First-principles data

Within RPBE//rev-vdW-DF2, the elementary step HCHO* → HCO* + H* on F-covered Ru(0001) with 11.8 preadsorbed F atoms per nm² (surface cell area 1.02 nm²) (remark: the barrier may be far too high, as the path may not begin at the reactant's lowest pose; any barrier to entering the layer is left out; the top lies below the separated reactants or products) is found to have an energy of the transition state relative to the gas-phase reactant of 0.68 eV.